Crystal & Case & Method & Remark & Fragmentation energy into adsorbed clusters of 3 and 2 atoms [eV] \\
\hline
5-atom cobalt nucleus on the clean RuO2(110) surface & lowest form found, unreacted with the surface & RPBE & the same calculation in r2SCAN+rVV10 missed its lab check; rests on an intact structure that is metastable against reacting with the surface; the slab's magnetism may be an artefact & 1.51 \\
5-atom In cluster on α-cristobalite SiO2(101) at 4.9 F nm⁻² & lowest form found, unreacted with the surface & rev-vdW-DF2 & the same calculation in r2SCAN+rVV10 missed its lab check; rests on an intact structure that is metastable against reacting with the surface & 2.19 \\
Pt_5 on clean β-Mo2N(001) & lowest form found, unreacted with the surface & RPBE & the same calculation in r2SCAN+rVV10 missed its lab check; rests on an intact structure that is metastable against reacting with the surface; a cluster changed between flat and heaped in this method & 1.88 \\
cluster of 5 Ta atoms on a MoS2 monolayer & lowest form found, unreacted with the surface & GGA-PBEsol & the same calculation in r2SCAN+rVV10 missed its lab check; a much lower form may have been missed; rests on an intact structure that is metastable against reacting with the surface & 4.85 \\